DFT results

According to r2SCAN meta-GGA, Ba3GeS4O in R3m (remark: doubtful) has an orientationally averaged effective hole mass (harmonic average) of 1.591 mₑ. At the OFR2 level, La2Ti2O7 in C2/m (remark: doubtful) shows an orientationally averaged effective hole mass (harmonic average) of 1.618 mₑ. According to optPBE-vdW, MgAgGaSe2S in P1 (remark: doubtful) has an orientationally averaged effective hole mass (harmonic average) of 1.002 mₑ. According to vdW-DF3-opt1, Cs2KInCl6 in R-3 (remark: doubtful) has an orientationally averaged effective hole mass (harmonic average) of 2.762 mₑ. At the r2SCAN+D3(BJ)-ATM level, Zn3SbI3 in Pm shows an orientationally averaged effective hole mass (harmonic average) of 0.274 mₑ. At the HSE06+D3(BJ) level, Al2Cl2I3Br in P1 shows an orientationally averaged effective hole mass (harmonic average) of 1.401 mₑ, a G_Hill of 10.31 GPa, an aggregate Young's modulus Y (VRH) of 26.32 GPa, a maximum phonon frequency at Γ (simulation cell) of 380.8 1/cm, an alloy formation enthalpy from the P1 parent compounds AlClBr2 and AlClI2 of 9.864 meV/atom and a ν_H of 0.276. At the mBJ level, LiClF2 in P63/mmc shows an orientationally averaged effective hole mass (harmonic average) of 2.012 mₑ. At the rev-vdW-DF2 level, ZnAs2Te in R3m shows an orientationally averaged effective hole mass (harmonic average) of 0.228 mₑ. At the GGA-PBEsol level, Li5PTe in P4/mmm shows an orientationally averaged effective hole mass (harmonic average) of 0.465 mₑ, a G_Hill of 29.65 GPa, an aggregate Young's modulus Y (VRH) of 69.43 GPa, a second-order elastic constant C11 of 88.06 GPa and a second-order elastic constant C12 of -6.32 GPa. At the r2SCAN meta-GGA level, KIBr2 in R-3m shows an orientationally averaged effective hole mass (harmonic average) of 1.959 mₑ. According to r2SCAN meta-GGA, MgCu2SiO3Se in Cm (remark: doubtful) has an orientationally averaged effective hole mass (harmonic average) of 1.264 mₑ. According to WC, ScSbO4 in P21/c has an orientationally averaged effective hole mass (harmonic average) of 1.907 mₑ. According to GGA-PBEsol, GaSc4N5 in Imm2 has an orientationally averaged effective hole mass (harmonic average) of 2.382 mₑ, a G_Hill of 46.38 GPa, an aggregate Young's modulus Y (VRH) of 126.4 GPa, a ν_H of 0.362 and a longitudinal sound velocity v_l (polycrystalline) of 7.420 km s⁻¹. According to OFR2, ScAlSe2O6F2 in Pm has an orientationally averaged effective hole mass (harmonic average) of 2.205 mₑ. At the N12 level, RbK2LaBr6 in R3 (remark: doubtful) shows an orientationally averaged effective hole mass (harmonic average) of 8.689 mₑ. According to r2SCAN meta-GGA, RbAlC2O6 in R-3 (remark: doubtful) has an orientationally averaged effective hole mass (harmonic average) of 4.152 mₑ. According to r2SCAN meta-GGA, Na2Ag3Br5 in C2/m has an orientationally averaged effective hole mass (harmonic average) of 0.911 mₑ. According to LAK, Sr3Al2O6 in I4/mmm has an orientationally averaged effective hole mass (harmonic average) of 1.104 mₑ. According to BLYP, Ca2Cd3ZnO6 in C2 (remark: doubtful) has an orientationally averaged effective hole mass (harmonic average) of 2.269 mₑ. At the HLE17 level, ZnCd2HgS4 in P-42m shows an orientationally averaged effective hole mass (harmonic average) of 0.492 mₑ. At the GGA-PBEsol level, MgSnP2O8 in C2/m (remark: doubtful) shows an orientationally averaged effective hole mass (harmonic average) of 1.982 mₑ. According to TASK, LiCuIn2Se4 in I-42m has an orientationally averaged effective hole mass (harmonic average) of 0.743 mₑ. At the r2SCAN+rVV10 level, Hf3Sn2SSe9 in P3m1 shows an orientationally averaged effective hole mass (harmonic average) of 0.303 mₑ. At the vdW-DF3-opt1 level, Bi4Te4I3Cl in Cm shows an orientationally averaged effective hole mass (harmonic average) of 0.733 mₑ.